Calculated properties

Task: estimate the rev-vdW-DF2//r²SCAN+rVV10 result for the etch step (*N)2(*NH)SiF + HCl(g) → (*N)(*NH)SiClF + *NH (HCl breaking the Si-N back bond (to *N)) on β-Si3N4(0001) (F: 6.0 nm⁻², NH: 6.0 nm⁻²) (in-plane cell area of 1.50 nm²) (remark: r2SCAN+rVV10 missed its lab check on barriers; a higher saddle may lie on the way; the saddle covers only a later part of the step; the saddle covers only part of the step).
Answer: reverse barrier 0.02 eV

Task: estimate the rev-vdW-DF2 result for CH2 substituting for Te in freestanding monolayer 2H-MoTe2 (remark: a lower bound, as the guest's own compounds aren't counted; not checked against measurements).
Answer: formation energy when neutral (Mo-rich, with C from graphite and H from H2 gas) 1.23 eV and formation energy when neutral (Te-rich, with C from graphite and H from H2 gas) 1.49 eV

Task: estimate the r²SCAN+rVV10 result for B1-phase ZnO with Li occupying 8.33% and B occupying 8.33% of cation sites (relaxed lattice parameters and positions (zero stress), one Zn40Li4B4O48 SQS, no configurational averaging) (remark: this method missed its lab check).
Answer: energy relative to the wurtzite phase 137.4 meV per formula unit

Q: What does ωB97M-V/C-PCM//B3LYP-D4 give for the aqueous cleavage of the Al-N bond of Al(OH)2(H2O)-NHAl(OH)2(H2O) (a cluster model of AlN) by oxalic acid (3 further explicit waters, etchant at 1 mol/L, a path on which the metal first binds the new group) (remark: this method missed its lab check; the change with temperature is unreliable; the metal has fewer neighbors than in many solids, so may react far more easily than its film; the metal may hold too few waters; ωB97M-V's barriers on metals are below measured ones; forms with a further bridge, which can be much lower, were left out)?
A: The log10 of the Eyring rate per bond in s⁻¹ (80 °C, 1 mol/L of etchant) is 2.5.

Q: What does RPBE give for one Cu atom coadsorbed with 0.25 monolayer of N on Pt(111) (remark: not checked against measurements; the added element's arrangement is assumed)?
A: The hopping diffusion barrier in the easiest direction is 0.188 eV.

Task: estimate the optB88-vdW//rev-vdW-DF2 result for the reaction Cu(P(CH3)3)(acac)* → Cu(CH3C(O)CHC(CH2)O)(P(CH3)3)* + H* on Al-terminated θ-CuAl2(001) precovered with 21.9 Cu per nm² (1.83 nm² cell, acac: acetylacetonate) (remark: the same calculation in rev-vdW-DF2 missed its lab check on clean surfaces' barriers; the surface itself rearranges; a bond is so stretched that an adsorbate may be little more than its pieces; the layer rearranges into a lower form than its reference; an adsorbed state may be short-lived; it may split as it lands; counts from the reactant's rearranged layer; the top may be too high, as its layer is in a higher form than the reactant's; the layer is metastable).
Answer: activation barrier from the adsorbed reactant 1.09 eV

Task: estimate the HISS result for P on Si's site next to a vacancy of Si in 4H-SiC (space group P63mc) (on the hexagonal site of Si and the quasi-cubic site of Si, net spin 1 μB at charge -2 and 0 μB at charge -3) (remark: this method missed its lab check).
Answer: transition level above valence band (-2/-3) 3.11 eV and transition level below conduction band (-2/-3) 0.57 eV

Q: What does RPBE on rescaled r²SCAN geometries give for a free-standing 1.28 nm thick (100) film of NiSi (space group Pnma) (20 atomic layers, both faces Si-terminated and cut 0.87 Å above the next Ni layer, with 5.4 O atoms/nm² adsorbed in an ordered layer on the top face) (remark: not checked against measurements)?
A: The adsorption energy per O atom (against ½ O2, negative if bound, without zero-point energy) is -2.86 eV.

Task: estimate the harmonic transition-state theory on optB88-vdW//rev-vdW-DF2 result for the MoBr4* + H* → MoBr3* + HBr* step on the (110) facet of tetragonal-phase MoSi2 with Mo/Si termination (remark: the same calculation in rev-vdW-DF2 missed its lab check on barriers; the saddle is only one stage's, and another may be higher; DFT didn't follow the whole path; the saddle is mainly another motion than the bond's breaking).
Answer: log10 of the forward rate constant in s⁻¹ (200 °C, per site at unit coverages) -8.2, log10 of the forward rate constant in s⁻¹ (300 °C, per site at unit coverages) -4.5, log10 of the forward rate constant in s⁻¹ (400 °C, per site at unit coverages) -1.8 and log10 of the backward rate constant in s⁻¹ (300 °C, per site at unit coverages) 9.1

Q: What does transition-state theory on r²SCAN+rVV10 give for the reaction In-O + NH3 → In-NH2 + H-O of one molecule with one In-O bond in non-crystalline In2O3 (one 2.1 Å bond, chosen for its low-lying saddle point, between the attacked In (bonded to 5 O) and the leaving O (bonded to 4 In, at 109°, 122° and 123° to the bond)) (remark: not checked against measurements; a learned potential made the glass; other bonds change too; includes the molecule's move from another atom, where it may react more easily; leaves out any barrier to the bond's final parting; no tunnelling or back reaction)?
A: The log10 of the prefactor in s⁻¹ (including the zero-point term, 25 °C) is 14.9, the log10 of the prefactor in s⁻¹ (including the zero-point term, 400 °C) is 13.9 and the log10 of the prefactor in s⁻¹ (including the zero-point term, 900 °C) is 13.6.

Task: estimate the binary-encounter-Bethe (BEB) theory on G0W0 levels//ωB97X-D3(BJ) result for gaseous Ir(C2H4)2 (name: bis(ethylene)iridium) (remark: not checked against measurements).
Answer: peak total electron-impact ionization cross section 20.2 Å² and electron energy at the peak of the ionization cross section 68 eV

Task: estimate the G0W0@ωB97X-D3(BJ)//ωB97X-D3(BJ) result for gaseous Ga(dmae) (name: (2-dimethylaminoethoxo)gallium) (remark: not checked against measurements).
Answer: binding energy of occupied level 8 (counted from the highest, with levels of like energy grouped) 14.4 eV, binding energy of occupied level 9 (counted from the highest, with levels of like energy grouped) 14.6 eV, binding energy of occupied level 10 (counted from the highest, with levels of like energy grouped) 15.3 eV, binding energy of occupied level 11 (counted from the highest, with levels of like energy grouped) 16.3 eV, binding energy of occupied level 12 (counted from the highest, with levels of like energy grouped) 17.0 eV and binding energy of occupied level 13 (counted from the highest, with levels of like energy grouped) 19.4 eV

Q: What does harmonic transition-state theory on optB88-vdW//rev-vdW-DF2 give for the reaction Hf(CH3)(Cp)* → Hf(CH3)* + (Cp)* on Hf/N-terminated HfN(100) (remark: the same calculation in rev-vdW-DF2 missed its lab check on barriers; DFT didn't follow the whole path)?
A: The log10 of the forward rate constant in s⁻¹ (200 °C) is -2.6, the log10 of the forward rate constant in s⁻¹ (300 °C) is 0.1, the log10 of the forward rate constant in s⁻¹ (400 °C) is 1.9 and the log10 of the backward rate constant in s⁻¹ (300 °C, per site at unit coverages) is 9.2.

Q: What does rev-vdW-DF2 give for a parallel bilayer of H-WTe2 on ZrS2 in AbC AbA stacking (stacking order: bottom → top, anions: uppercase, in-plane lattices: strained to match) (remark: not checked against measurements; rough, as the gap is nearly or fully closed)?
A: The electrostatic potential step (vacuum above minus below) is 621.6 mV, the interlayer shear mode of rigid layers is 19.5 cm-1 and the interlayer breathing mode of rigid layers is 33.6 cm-1.

Q: What does r²SCAN+rVV10 give for a boron substitutional on selenium in rhombohedral bismuth triselenide (space group R-3m) (at the 3a Wyckoff position with 6 Bi nearest neighbours, average distance 3.07 Å) (remark: this charge state isn't settled)?
A: The distance from the B atom to its nearest neighbour, Se (charge +5) is 2.09 Å, the displacement of the B atom from the lattice site (charge +5) is 4.28 Å, the distance from the B atom to its nearest neighbour, Se (charge +3) is 2.08 Å, the displacement of the B atom from the lattice site (charge +3) is 4.23 Å, the distance from the B atom to its nearest neighbour, Bi (charge -3) is 2.65 Å and the displacement of the B atom from the lattice site (charge -3) is 0.00 Å.

Task: estimate the optB86b-vdW on r²SCAN geometries result for interstitial zinc (Zn_i) diffusion in Ta4N5 (space group I4/m) (remark: not checked against measurements).
Answer: migration barrier (along [001]) 5.18 eV, upper bound on the migration barrier (in all three dimensions) 5.26 eV and solution energy at the highest saddle (against bulk Zn) 7.37 eV

Task: estimate the HISS result for an O dangling bond (backed by two Hf) with added H near the interface of amorphous HfO2 on monolayer MoS2 (1.2 Å into the amorphous HfO2 from interface 1) (remark: one site in one model; a lower structure may be missing; not checked against measurements).
Answer: binding energy (positive if bound) relative to a free H atom (charge 0 before and after) 5.31 eV, binding energy (positive if bound) relative to a free H atom (Fermi level at the VBM of monolayer MoS2) 4.71 eV, binding energy (positive if bound) relative to a free H atom (Fermi level at mid-gap of monolayer MoS2) 4.43 eV and binding energy (positive if bound) relative to a free H atom (Fermi level at the CBM of monolayer MoS2) 3.36 eV

Q: What does r²SCAN+rVV10 give for a neutral Bi atom on As's site in GaAs(110) clean surface (surface supercell of 1.35 nm²) (remark: this method missed its lab check)?
A: The segregation energy from the sixth atomic layer to the top atomic layer (negative if favourable) is -0.83 eV, the segregation energy from the sixth atomic layer to the second atomic layer (negative if favourable) is -0.14 eV, the segregation energy from the sixth atomic layer to the third atomic layer (negative if favourable) is -0.12 eV and the segregation energy from the sixth atomic layer to the fourth atomic layer (negative if favourable) is -0.03 eV.

Task: estimate the HSE06 on r²SCAN geometries result for an O atom (of a hydroxyl; neighbours In at 2.14 Å (which has 6 O), In at 2.20 Å (5 O), In at 2.39 Å (6 O); H at 0.974 Å; 0.97 Å from the defect) at an O vacancy holding two H (charge +2; as one H on metal and a hydroxyl; the missing O was bonded to 2 In and 1 Ga; nearest metals Ga at 1.8 Å, In at 2.0 Å, In at 2.3 Å, In at 3.2 Å and In at 3.5 Å) in amorphous In-Ga-Zn oxide (In:Ga:Zn = 10:1:1) (remark: such values missed their lab check; a learned potential made the glass).
Answer: quadrupole coupling C_Q of ¹⁷O -6.05 MHz and field-gradient asymmetry η 0.64

Task: estimate the r²SCAN+rVV10 result for the band of the Si-O stretch of O bonded to Hf and Si (mixed with the Hf-O stretch of O bonded to Hf and Si; one mode per cell) at the reacting site before the step O-HfCl3* + glycol → O-HfCl2(OCH2CH2OH)* + HCl (earlier: HfCl4 binds at O-H and loses Cl as HCl) on hydroxylated (101) face of α-cristobalite SiO2 with 4.9 OH nm⁻² present as single silanols (simulation cell of 1.6 nm²).
Answer: mean length of the stretching bonds 1.620 Å, Cartesian force constant between the bond's two atoms (along the bond) 23.5 eV/Å² and share of the named motion in the band 52 %

Task: estimate the r²SCAN+rVV10 result for the reaction Cl(g) → Cl(surface) on initially bare Ru(10-10), after adsorbing 1.1 Cl per nm² (0.92 nm² cell) (remark: this method missed its lab check; its electronic state is in doubt; r2SCAN+rVV10's magnetism here may be an artefact).
Answer: mean reaction energy (from zero up to this coverage) -4.12 eV

Q: What does r²SCAN on r²SCAN+rVV10 geometries give for 2H-phase WSe2 (P63/mmc) with 12.5% substitution of Ti for W (dopant density 2.0×10²¹ cm⁻³) (layered bulk crystal, periodic neutral dopants, pristine r2SCAN+rVV10 cell, no SOC) (remark: not checked against measurements; its carriers are neither clearly free nor bound)?
A: The shift on doping of the lowest level into which the conduction band edge splits is 0.080 eV, the spectral weight of the lowest level into which the conduction band edge splits is 65 %, the shift on doping of the second-lowest level into which the conduction band edge splits is 0.278 eV and the spectral weight of the second-lowest level into which the conduction band edge splits is 23 %.

Q: What does B3LYP-D4/C-PCM give for the aqueous cleavage of the Si-Si bond of Si(OH)3-Si(SiH3)2GeH3 (a cluster model of SiGe) by HF (3 further explicit waters, etchant at 1 mol/L, associative path) (remark: this method missed its lab check)?
A: The Gibbs energy rise at 25 °C (between the two points that set ωB97M-V's barrier) is 71.8 kJ/mol.

Task: estimate the PBEsol on r²SCAN geometries result for silver diffusion by exchange with a vacancy in Nb4N3 (space group I4/mmm) (occupying the Nb lattice site, associated with a missing Nb atom) (remark: not checked against measurements).
Answer: solute-vacancy binding energy (positive if they attract) 0.32 eV

Task: estimate the HSE06 on r²SCAN geometries result for an O atom (bonded to 4 In at 2.08 to 2.27 Å) in non-crystalline In-Zn oxide of metal composition In:Zn = 5:1 (pristine structure from quench run 5) (remark: such values missed their lab check; a learned potential made the glass; the sign means little, as η is near 1).
Answer: quadrupole coupling C_Q of ¹⁷O 2.70 MHz

Task: estimate the transition-state theory on ωB97M(2)//ωB97M-V result for the gas-phase reaction Mo(thd)3 + NH3 → Mo(NH2)(thd)2 + Hthd (thd: 2,2,6,6-tetramethyl-3,5-heptanedionato) (remark: not checked against measurements; a lower saddle may have been missed; the barrier from the reactants' complex may be much higher).
Answer: log10 of the rate per molecule in s⁻¹ under 100 Pa of the co-reactant (200 °C) -20.7, log10 of the rate per molecule in s⁻¹ under 100 Pa of the co-reactant (300 °C) -17.0 and log10 of the rate per molecule in s⁻¹ under 100 Pa of the co-reactant (400 °C) -14.3

Q: What does LC-ωPBE-D3(BJ)/SMD//B3LYP-D4 give for the scission of the Si-N bond of Si(NH2)(OH)2-NHSiH3 (a Si3N4 model cluster) by H2F3⁻ in aqueous solution (3 extra explicit H2O, [etchant] = 1 M, associative pathway) (remark: this method missed its lab check; probably overstates the barrier, as another protonated group would leave first; ωB97M-V's Si-N barriers are far below those from measured etch rates)?
A: The Gibbs energy barrier at 25 °C (largest rise from the reactants or any minimum reached first) is 39.1 kJ/mol and the log10 of the Eyring rate per bond in s⁻¹ (25 °C, 1 mol/L of etchant) is 5.9.

Q: What does RPBE give for hydrogen diffusion along the Σ5 (310)[001] symmetric tilt grain boundary in fcc gold (remark: the same calculation in r2SCAN missed its lab check)?
A: The energy of the substitutional H above the most stable state of H there is 0.01 eV and the energy of the interstitial H above the most stable state of H there is 0.00 eV.

Task: estimate the rev-vdW-DF2 result for additional Br adatom on Mo(321) already carrying 7.2 Br atoms/nm² (A = 1.11 nm²).
Answer: shortest bond from adsorbate Br to surface Mo 2.58 Å

Q: What does r²SCAN+rVV10 on rescaled r²SCAN geometries give for Ar trapped at a vacancy of Pt in PtAl2 (space group Fm-3m) (Ar next to 8 Al) (remark: not checked against measurements; the lowest interstitial has a host atom off its site, which may take a high barrier to reach; in the undisturbed crystal it would dissolve less, bind to vacancies much more strongly and perhaps move faster)?
A: The binding energy of interstitial Ar to the vacancy (positive if they attract, without zero-point energy) is 2.06 eV and the binding energy of interstitial Ar to the vacancy (positive if they attract, with zero-point energy from r2SCAN) is 2.06 eV.

Task: estimate the HSE06 on r²SCAN geometries result for a Zn atom (bonded to 4 O; 3.13 Å from the defect) at interstitial H (charge -1; as H on metal; nearest metals Zn at 1.7 Å, Ga at 1.7 Å, Zn at 2.7 Å, Zn at 3.0 Å and Zn at 3.1 Å) in non-crystalline Ga-Zn oxide of metal composition Ga:Zn = 1:2 (remark: such values missed their lab check; a learned potential made the glass; usually not the lowest form at this charge).
Answer: quadrupole coupling C_Q of ⁶⁷Zn -14.4 MHz

Q: What does PBEsol on r²SCAN geometries give for Rh on N's site in WN (space group Pm-3m) (rich limits set by the pure elements or spontaneous vacancies, ignoring other compounds) (remark: not checked against measurements)?
A: The solution energy (W-rich, Rh from bulk Rh) is 2.73 eV and the solution energy (N-rich, Rh from bulk Rh) is 3.82 eV.